According to PET-OMat-S (machine-learned potential), rock-salt gallium telluride in Fm-3m (ε_[111] = -1%, uniaxial) has a lowest ω_opt(Γ) (< 0 if imaginary) of 71.40 cm-1. At the vdW-DF-cx level, InB4N5 in Imm2 shows a calculated Eg of 1.82 eV.